First-principles data

| formula | symmetry | case | theory | density of states within about 0.4 eV of the Fermi level [states/eV per atom] |
|---|---|---|---|---|
| Sn2Ge3 | C2/m, monoclinic | neutral Ge vacancy (V_Ge) (site 3 of 3), calculated in a cell of 30 atoms | HSE06 hybrid DFT | 0.203 |
| Bi5HfLa3 | P63/mcm, hexagonal | - | OFR2 | 0.317 |